Computed values

TM predicts that orthorhombic PbLaAgSeTe2 (Cmcm) has a computed band gap of 1.1 eV. r²SCAN predicts that Sc3Ti2GaCo6 (Immm) (remark: doubtful) has an electronic DOS in a window of about ±0.4 eV centered on the Fermi energy of 0.439 states/eV per atom, a spin polarisation near the Fermi level of 28.01 %, a highest Γ-point phonon frequency of the simulation cell of 324.8 cm⁻¹, a maximum spin magnetic moment on a single atom of 1.072 μ_B and an excess enthalpy over a mechanical mixture of Fm-3m ScTiCo2 and Fm-3m ScGaCo2 of 7.090 meV atom⁻¹. TPSS predicts that cubic Cs2LuAgBr6 (Fm-3m) has a computed band gap of 3.0 eV. HISS gives La3MnSb (P4mm) a lowest zone-centre optic mode frequency (negative when imaginary) of -144.1 cm⁻¹. GAM predicts that orthorhombic ordered Hf1.5ZrTi0.5Sn (Fmmm) has an atomic volume of 21 Å³ per atom. HSE06 gives monoclinic HfZrPtTe6 (Cm) a computed band gap of 0.4 eV. r²SCAN predicts that trigonal Co2Ga2Ge (P-3m1) has an electronic DOS in a window of about ±0.2 eV centered on the Fermi energy of 0.634 states/eV per atom. LDA gives rhombohedral YIrH6 (R-3m) a computed min. direct gap of 2.437 eV. r²SCAN gives orthorhombic Cs3Au2Br (Immm) an atomic volume of 49 Å³ per atom. PBEsol+DMFT predicts that alpha-titanium has a largest screened d-shell local moment in the paramagnetic phase of 0.119 μ_B, a largest instantaneous d-electron local moment of 1.677 μ_B and a quasiparticle mass renormalization of 1.205. PBEsol predicts that rhombohedral Al2B3P4Sb (R3m) has a computed band gap of 0.3 eV. r²SCAN gives rhombohedral cadmium(II) selenide (R3m) a computed band gap of 1.1 eV. Measurements on CdSe (α, P63mc) find a band gap of 1.74 eV (298 K).